Calculated properties

According to TASK, oxygen vacancy (V_O) close to the interface between amorphous Al₂O₃ and amorphous SiO₂ (1.2 Å deep in a-Al₂O₃, measured from interface 1) (remark: one site in one model; a metastable level in HSE06; the same calculation in HSE06 missed its lab check) has an E(+1/0) − EV, with EV of amorphous Al₂O₃ of 2.91 eV.